Computed values

| Formula | Space group | System | Method | Remark | Result |
|---|---|---|---|---|---|
| GaN | - | Li–Mg complex (Li_{Ga}–Mg_{Ga}), charge -1, spin 1, about Cs symmetry, nucleus: N with 3 Ga at 1.96 Å and 1 Li at 2.27 Å, 3.55 Å from the atom with the most spin | DD-PBE0 on HSE06 geometries | - | a_iso(¹⁴N) 11.7 MHz; axial part b of the ¹⁴N hyperfine interaction (A∥ = a_iso + 2b) 17.0 MHz; ¹⁴N quadrupole coupling constant e²qQ/h 3.99 MHz; local spin population from Voronoi analysis 0.729 electrons |
| BN | F-43m | C on N's site next to Si on B's site, charge +1, spin 1/2, about C3v symmetry, nucleus: N with 3 B at 1.57 Å and 1 Si at 1.69 Å, 2.81 Å from the atom with the most spin, mean of 3 alike | PBEsol on HSE06 geometries | probably depends on the cell's size | a_iso(¹⁴N) 0.71 MHz; axial part b of the ¹⁴N hyperfine interaction (A∥ = a_iso + 2b) 1.28 MHz; ¹⁴N quadrupole coupling constant e²qQ/h -0.84 MHz; local spin population from Voronoi analysis 0.019 electrons |
| AlN | - | Y–H complex (Y_{Al}–H_{i}), charge 0, spin 1/2, about Cs symmetry, nucleus: N with 4 Al at 1.88 to 1.91 Å, 2.27 Å from the atom with the most spin | PBEsol on HSE06 geometries | this charge is never the stable one | a_iso(¹⁴N) 9.01 MHz; axial part b of the ¹⁴N hyperfine interaction (A∥ = a_iso + 2b) 3.69 MHz; ¹⁴N quadrupole coupling constant e²qQ/h -0.08 MHz; local spin population from Voronoi analysis 0.071 electrons |
| β-Si3N4 | P63/m | Hg on Si's site, charge 0, spin 1, about Cs symmetry, nucleus: N with 2 Si at 1.65 to 1.67 Å and 1 Hg at 2.04 Å, 3.45 Å from the atom with the most spin, mean of 2 alike | r²SCAN on HSE06 geometries | in a test radical the isotropic part was over 25% off the all-electron value | a_iso(¹⁴N) 3.04 MHz; axial part b of the ¹⁴N hyperfine interaction (A∥ = a_iso + 2b) 2.44 MHz |